DD-RSH-CAM run on ferroelectric LiNbO3 (R3c), Cl on O's site (remark: this method missed its lab check on levels) finished: FWHM at room temperature of the luminescence from hole capture by a centre of charge 0 = 0.75 eV
hybrid DFT (HSE06) run on β-silicon nitride, Zn replacing Si finished: emission FWHM at room temperature for electron capture in charge state -1 = 0.68 eV
DD-RSH-CAM run on zinc-blende boron nitride, P replacing B (remark: a charge may not be stable) finished: FWHM at room temperature of the luminescence from hole capture by a centre of charge +1 = 0.94 eV
DD-RSH-CAM run on tetragonal zirconium dioxide, Zn replacing Zr finished: emission FWHM at room temperature for electron capture in charge state +1 = 0.82 eV
hybrid DFT (HSE06) run on ζ-niobium(V) oxide, Sn replacing Nb (remark: not checked against measurements) finished: emission FWHM at room temperature for electron capture in charge state 0 = 0.76 eV
DD-RSH-CAM run on Al7BN8 (Cm, no. 8), C replacing N, ordered alloy, 2a site coordinated by 1 B and 3 Al at an average distance of 1.83 Å (remark: a charge may not be stable; this method missed its lab check on levels) finished: emission FWHM at room temperature for electron capture in charge state 0 = 0.73 eV
DD-RSH-CAM run on HZO (HfZrO4) (Cmmm, no. 65), Ga replacing Hf (remark: this method missed its lab check on levels) finished: emission FWHM at room temperature for electron capture in charge state 0 = 0.79 eV
DD-RSH-CAM run on tetragonal BTO (P4mm, no. 99), Co replacing Ba (remark: the perfect host is probably unstable at 0 K; this method missed its lab check on levels) finished: emission FWHM at room temperature for electron capture in charge state +1 = 0.74 eV
DD-RSH-CAM run on ZnTe (F-43m), Ti on Zn's site (remark: this method missed its lab check on levels) finished: emission FWHM at room temperature for electron capture in charge state +1 = 0.25 eV
DD-RSH-CAM run on α-aluminum oxide, Pb replacing Al (remark: a charge may not be stable; this method missed its lab check on levels) finished: FWHM at room temperature of the luminescence from hole capture by a centre of charge 0 = 0.86 eV
DD-RSH-CAM run on wurtzite AlN (P63mc), interstitial Pd (remark: a lower state may be missing; this method missed its lab check on levels) finished: emission FWHM at room temperature for electron capture in charge state +1 = 0.67 eV
hybrid DFT (HSE06) run on GaAl7N8 (Cm, no. 8), As replacing N, ordered alloy, 2a site coordinated by 3 Al and 1 Ga at an average distance of 1.91 Å finished: emission FWHM at room temperature for electron capture in charge state +1 = 0.53 eV
hybrid DFT (HSE06) run on 4H-silicon carbide (P6_3mc, no. 186), Mo replacing C, at the 2b Wyckoff position with 4 Si nearest neighbours, average distance 1.88 Å finished: FWHM at room temperature of the luminescence from hole capture by a centre of charge 0 = 0.37 eV
hybrid DFT (HSE06) run on rhombohedral yttrium oxyfluoride, H replacing F (remark: a charge may not be stable; the carriers may be the host's own) finished: FWHM at room temperature of the luminescence from hole capture by a centre of charge -1 = 0.71 eV
DD-RSH-CAM run on ferroelectric lithium tantalate (R3c, no. 161), Si replacing Li finished: FWHM at room temperature of the luminescence from hole capture by a centre of charge +2 = 0.60 eV
hybrid DFT (HSE06) run on α-quartz SiO2 (P3221), S on O's site finished: emission FWHM at room temperature for electron capture in charge state +1 = 0.75 eV
DD-RSH-CAM run on hexagonal La2O3 (P-3m1), Re on La's site finished: emission FWHM at room temperature for electron capture in charge state +3 = 0.86 eV
hybrid DFT (HSE06) run on monoclinic hafnia, Mn at an interstitial site (remark: a lower state may be missing; this method missed its lab check on levels) finished: emission FWHM at room temperature for electron capture in charge state +3 = 0.67 eV
hybrid DFT (HSE06) run on zinc-blende aluminum phosphide (F-43m, no. 216), Co replacing Al (remark: this method missed its lab check on levels) finished: emission FWHM at room temperature for electron capture in charge state 0 = 0.25 eV
hybrid DFT (HSE06) run on cubic BAs (F-43m), Mo on B's site finished: emission FWHM at room temperature for electron capture in charge state +1 = 0.18 eV
DD-RSH-CAM run on disilicon dinitride oxide (Si2ON2) (Cmc2_1, no. 36), Li replacing Si finished: emission FWHM at room temperature for electron capture in charge state -2 = 0.84 eV
DD-RSH-CAM run on zinc-blende cadmium sulphide (F-43m, no. 216), Ru at an interstitial site (remark: a lower state may be missing; this method missed its lab check on levels) finished: emission FWHM at room temperature for electron capture in charge state +2 = 0.39 eV
hybrid DFT (HSE06) run on ScAl7N8 (Cm, no. 8), C at an interstitial site, alloy with ordered site occupancies (remark: a lower state may be missing; this method missed its lab check on levels) finished: FWHM at room temperature of the luminescence from hole capture by a centre of charge 0 = 0.82 eV
hybrid DFT (HSE06) run on InAl7N8 (Cm, no. 8), C replacing Al, chemically ordered alloy, 4b site, 4 N neighbors, mean bond length 1.89 Å (remark: this method missed its lab check on levels) finished: FWHM at room temperature of the luminescence from hole capture by a centre of charge 0 = 0.67 eV
DD-RSH-CAM run on cubic diamond (carbon), Ru at an interstitial site (remark: a lower state may be missing; not converged with the cell's size; this method missed its lab check on levels) finished: emission FWHM at room temperature for electron capture in charge state +1 = 0.28 eV
hybrid DFT (HSE06) run on rutile SnO2 (P42/mnm), interstitial Ru (remark: a lower state may be missing; this method missed its lab check on levels) finished: FWHM at room temperature of the luminescence from hole capture by a centre of charge +2 = 0.60 eV
hybrid DFT (HSE06) run on β-gallium(III) oxide (C2/m, no. 12), Ni replacing Ga, 4i Wyckoff site, 6 O neighbours, mean distance 2.00 Å (remark: this method missed its lab check on levels) finished: emission FWHM at room temperature for electron capture in charge state 0 = 0.73 eV
DD-RSH-CAM run on zinc-blende GaP (F-43m), vanadium (V, which isn't a vacancy) on Ga's site (remark: this method missed its lab check on levels) finished: FWHM at room temperature of the luminescence from hole capture by a centre of charge -1 = 0.27 eV
DD-RSH-CAM run on gallium nitride (GaN), W replacing Ga finished: emission FWHM at room temperature for electron capture in charge state +3 = 0.57 eV
hybrid DFT (HSE06) run on rutile titanium dioxide, W replacing Ti (remark: a charge may not be stable) finished: FWHM at room temperature of the luminescence from hole capture by a centre of charge +1 = 0.74 eV
DD-RSH-CAM run on CuAu-I GaAlAs2, C replacing Ga, alloy with ordered site occupancies (remark: this method missed its lab check on levels) finished: FWHM at room temperature of the luminescence from hole capture by a centre of charge 0 = 0.25 eV
DD-RSH-CAM run on α-aluminium fluoride, Na at an interstitial site (remark: a lower state may be missing; this method missed its lab check on levels) finished: FWHM at room temperature of the luminescence from hole capture by a centre of charge 0 = 1.22 eV